Compound, Case, Theory, Remark, Result
amorphous phase of In-Ga-Zn-O with 2:1:2 cation stoichiometry, "O atom (of a hydroxyl; neighbours In at 2.12 Å (which has 6 O), In at 2.20 Å (5 O), Zn at 2.27 Å (5 O); H at 0.987 Å; 0.99 Å from the defect) at interstitial H (charge -1; as a hydroxyl; nearest metals Zn at 2.6 Å, In at 2.7 Å, In at 2.7 Å, In at 2.8 Å and Zn at 3.0 Å)", LAK on r²SCAN geometries, "such values missed their lab check; a learned potential made the glass; metals trap two of the electrons, and in HSE06 such forms are almost never as stable as charge +1; includes a lasting rearrangement of the glass", ¹⁷O QCC (C_Q) -5.64 MHz; asymmetry ηQ of the quadrupole coupling tensor 0.60
amorphous InGaZnO4 cooled from the melt at 270 K/ps, "O atom (bonded to 2 In and 1 Zn; 2.80 Å from the defect) at an O vacancy (charge +2; the missing O was bonded to 3 In; nearest metals In at 2.3 Å, In at 2.5 Å, In at 2.7 Å, In at 3.2 Å and Ga at 3.5 Å)", LAK on r²SCAN geometries, such values missed their lab check; a learned potential made the glass, ¹⁷O QCC (C_Q) 2.86 MHz
amorphous phase of In-Ga-Zn-O with 2:2:1 cation stoichiometry, "O atom (bonded to 2 In and 1 Zn at 1.93 to 2.18 Å), quenched structure 7, no defects", LAK on r²SCAN geometries, such values missed their lab check; a learned potential made the glass, ¹⁷O QCC (C_Q) 3.89 MHz
amorphous phase of In-Ga-Zn-O with 3:1:1 cation stoichiometry, "O atom (bonded to 4 In; 3.88 Å from the defect) at interstitial H (charge -1; as a hydroxyl; nearest metals Zn at 2.5 Å, Ga at 2.5 Å, Zn at 2.5 Å, In at 2.6 Å and In at 2.8 Å)", DFT-r2SCAN, "such values missed their lab check; a learned potential made the glass; it may ionize in a larger cell; metals trap two of the electrons, and in HSE06 such forms are almost never as stable as charge +1; includes a lasting rearrangement of the glass", ¹⁷O QCC (C_Q) 3.24 MHz; asymmetry ηQ of the quadrupole coupling tensor 0.47
amorphous In-Ga-Zn oxide (In:Ga:Zn = 3:1:2), "O atom (bonded to 3 In and 1 Zn; 3.46 Å from the defect) at an O vacancy holding one H (charge +1; as H on metal; the missing O was bonded to 4 In; nearest metals In at 2.0 Å, In at 2.3 Å, In at 2.4 Å, In at 2.4 Å and In at 3.4 Å)", DFT-r2SCAN, such values missed their lab check; a learned potential made the glass; the structure isn't a minimum in HSE06; includes a lasting rearrangement of the glass, ¹⁷O QCC (C_Q) -1.26 MHz; asymmetry ηQ of the quadrupole coupling tensor 0.79
amorphous phase of In-Ga-Zn-O with 1:2:1 cation stoichiometry, "O atom (bonded to 1 In, 1 Ga and 1 Zn at 1.92 to 2.05 Å), quenched structure 3, no defects", LAK on r²SCAN geometries, such values missed their lab check; a learned potential made the glass, ¹⁷O QCC (C_Q) 3.75 MHz
amorphous phase of In-Ga-Zn-O with 2:1:3 cation stoichiometry, "O atom (bonded to 2 In and 1 Ga; 2.83 Å from the defect) at an O vacancy holding two H (charge +2; as one H on metal and a hydroxyl; the missing O was bonded to 1 In and 3 Zn; nearest metals Zn at 1.7 Å, Zn at 2.2 Å, Zn at 2.2 Å, In at 2.5 Å and Zn at 3.0 Å)", HSE06 on r²SCAN geometries, such values missed their lab check; a learned potential made the glass, ¹⁷O QCC (C_Q) 3.31 MHz